Computed values

| Compound | Symmetry | Method | Result |
|---|---|---|---|
| Ta2V3Fe | R-3m, #166 | r²SCAN+rVV10 | electronic density of states near the Fermi level (within about 0.2 eV) 0.806 states/eV per atom |
| Ta3Tl | P4/mmm, #123 | r2SCAN | electronic density of states near the Fermi level (within about 0.2 eV) 0.493 states/eV per atom; mean Fermi velocity ⟨v_F⟩ 4.194 10⁵ m/s |